Calculated properties

Formula & Symmetry & System & Theory & Density of states within about 0.4 eV of the Fermi level [states/eV per atom] \\
\hline
YbAl2 & Fd-3m & Ni substituting for Al, 1 in 16 & HSE06 & 0.439 \\